Relaxed structures from a DFT study of interstitial O at the asymmetric 35.4° grain boundary (1 -4 1)/(-11 -4 5) (Σ27) in fcc Ir

They can include metastable forms and reference structures, such as a clean host or a free molecule. Learned potentials proposed many of the starting structures, and made any amorphous part.

The boundary with its guest (Ir198O2), relaxed in r2SCAN:
200
Lattice="8.1564 0 0.0024 2.7188 11.5349 0.0003 0.6804 -0.8208 30.8245" pbc="T T T"
Ir 4.758 9.306 0.245
Ir 7.488 9.301 0.244
Ir 10.218 9.296 0.251
Ir 6.117 4.784 0.637
Ir 3.396 4.81 0.682
Ir 8.827 4.813 0.672
Ir 2.023 0.325 1.133
Ir 4.759 0.328 1.122
Ir 7.474 0.324 1.14
Ir 3.407 7.39 1.633
Ir 6.12 7.367 1.611
Ir 8.839 7.385 1.595
Ir 2.024 2.878 2.032
Ir 4.768 2.864 2.001
Ir 7.473 2.87 2.003
Ir 3.414 9.945 2.531
Ir 6.106 9.931 2.496
Ir 8.856 9.917 2.481
Ir 2.001 5.438 2.927
Ir 4.777 5.427 2.912
Ir 7.482 5.457 2.926
Ir 3.365 0.939 3.385
Ir 6.13 0.949 3.39
Ir 0.682 0.957 3.454
Ir 2.025 8.027 3.9
Ir 4.791 8.013 3.925
Ir 7.487 8.03 3.882
Ir 3.413 3.512 4.218
Ir 6.151 3.546 4.311
Ir 8.778 3.507 4.282
Ir 7.494 10.558 4.674
Ir 10.198 10.583 4.736
Ir 4.726 10.502 4.837
Ir 3.389 6.111 5.047
Ir 6.155 6.137 5.226
Ir 8.797 6.171 5.235
Ir 4.77 1.671 5.521
Ir 2.036 1.391 5.669
Ir 7.442 1.638 5.7
Ir 6.134 8.67 6.22
Ir 1.983 4.227 6.321
Ir 3.342 8.589 6.276
Ir 4.742 4.212 6.426
Ir 7.39 4.294 6.656
Ir 8.885 9.915 6.778
Ir 6.758 11.331 7.014
O 1.899 2.443 7.334
Ir 9.142 7.524 7.449
Ir 3.238 6.143 7.546
Ir 4.537 10.516 7.704
Ir 7.754 0.464 7.941
Ir 5.561 2.077 8.001
Ir 6.896 6.527 8.441
Ir 3.305 3.53 8.457
Ir 9.144 5.073 8.527
Ir 4.697 8.034 8.635
Ir 10.526 9.49 8.809
Ir 8.259 11 9.043
Ir 3.342 0.961 9.239
Ir 0.992 2.423 9.278
Ir 6.913 3.992 9.36
Ir 4.661 5.478 9.6
Ir 2.357 7 9.805
Ir 8.224 8.443 9.865
Ir 6.018 9.95 10.044
Ir 1.026 -0.123 10.132
Ir 6.918 1.418 10.309
Ir 4.687 2.897 10.533
Ir 2.371 4.415 10.733
Ir 8.259 5.92 10.839
Ir 6.023 7.388 10.916
Ir 3.752 8.876 11.103
Ir 9.64 10.357 11.251
Ir 4.673 0.338 11.448
Ir 2.372 1.817 11.576
Ir 8.268 3.307 11.666
Ir 6.018 4.824 11.855
Ir 3.747 6.33 12.013
Ir 9.617 7.829 12.192
Ir 7.364 9.314 12.305
Ir 5.101 10.8 12.461
Ir 8.274 0.757 12.6
Ir 6.028 2.262 12.777
Ir 3.752 3.751 12.922
Ir 9.617 5.253 13.079
Ir 7.361 6.756 13.239
Ir 5.107 8.24 13.358
Ir 2.843 9.738 13.522
Ir 6.012 -0.305 13.667
Ir 3.738 1.197 13.83
Ir 1.462 2.687 13.967
Ir 7.375 4.179 14.141
Ir 5.108 5.67 14.27
Ir 2.83 7.172 14.409
Ir 8.73 8.677 14.597
Ir 6.46 10.162 14.738
Ir 1.477 0.118 14.862
Ir 7.375 1.615 15.043
Ir 5.112 3.111 15.189
Ir 2.838 4.601 15.324
Ir 8.727 6.112 15.5
Ir 6.453 7.602 15.635
Ir 4.19 9.097 15.782
Ir 10.088 10.595 15.963
Ir 5.104 0.551 16.086
Ir 2.835 2.036 16.227
Ir 8.734 3.541 16.415
Ir 6.456 5.042 16.554
Ir 4.189 6.534 16.683
Ir 10.103 8.025 16.857
Ir 7.827 9.516 16.994
Ir 5.552 11.018 17.157
Ir 8.722 0.975 17.302
Ir 6.458 2.473 17.466
Ir 4.204 3.956 17.585
Ir 1.948 5.46 17.745
Ir 7.813 6.962 17.902
Ir 5.537 8.451 18.048
Ir 3.291 9.956 18.224
Ir 6.464 -0.088 18.363
Ir 4.201 1.399 18.519
Ir 1.948 2.883 18.632
Ir 7.818 4.383 18.812
Ir 5.547 5.889 18.97
Ir 3.297 7.406 19.159
Ir 9.192 8.896 19.248
Ir 6.891 10.375 19.377
Ir 1.924 0.356 19.574
Ir 7.813 1.836 19.721
Ir 5.541 3.325 19.908
Ir 3.306 4.792 19.986
Ir 9.194 6.298 20.091
Ir 6.878 7.816 20.291
Ir 4.647 9.294 20.515
Ir 10.539 10.836 20.692
Ir 5.547 0.763 20.78
Ir 3.341 2.269 20.96
Ir 9.208 3.713 21.019
Ir 6.904 5.235 21.224
Ir 4.652 6.721 21.464
Ir 10.573 8.29 21.546
Ir 8.222 9.751 21.586
Ir 3.306 -0.287 21.781
Ir 1.039 1.223 22.015
Ir 6.868 2.679 22.189
Ir 2.421 5.64 22.297
Ir 4.668 4.185 22.383
Ir 8.26 7.183 22.367
Ir 6.003 8.636 22.823
Ir 3.81 10.248 22.884
Ir 7.027 0.197 23.12
Ir 8.327 4.569 23.278
Ir 2.423 3.188 23.375
O 9.657 8.272 23.494
Ir 4.807 -0.618 23.811
Ir 2.68 0.797 24.046
Ir 4.174 6.418 24.169
Ir 6.823 6.501 24.398
Ir 8.223 2.124 24.548
Ir 9.582 6.485 24.503
Ir 5.43 2.042 24.604
Ir 4.123 9.074 25.124
Ir 9.528 9.322 25.155
Ir 6.795 9.041 25.304
Ir 2.768 4.541 25.59
Ir 5.409 4.576 25.599
Ir 8.175 4.602 25.778
Ir 6.839 0.211 25.987
Ir 1.367 0.129 26.088
Ir 4.071 0.154 26.15
Ir 2.787 7.205 26.542
Ir 5.413 7.167 26.514
Ir 8.151 7.2 26.606
Ir 4.078 2.682 26.942
Ir 6.774 2.7 26.899
Ir 9.54 2.686 26.924
Ir 5.435 9.763 27.434
Ir 8.2 9.774 27.439
Ir 10.883 9.756 27.37
Ir 4.083 5.256 27.898
Ir 6.788 5.285 27.912
Ir 9.564 5.275 27.897
Ir 2.709 0.795 28.344
Ir 5.459 0.781 28.329
Ir 8.15 0.767 28.294
Ir 4.092 7.843 28.821
Ir 6.797 7.849 28.823
Ir 9.541 7.835 28.792
Ir 2.726 3.327 29.229
Ir 5.445 3.346 29.213
Ir 8.157 3.322 29.191
Ir 4.091 10.389 29.684
Ir 6.806 10.385 29.702
Ir 9.542 10.388 29.692
Ir 8.168 5.903 30.142
Ir 2.738 5.9 30.152
Ir 5.448 5.928 30.187
Ir 1.347 1.417 30.573
Ir 4.077 1.412 30.58
Ir 6.807 1.407 30.579
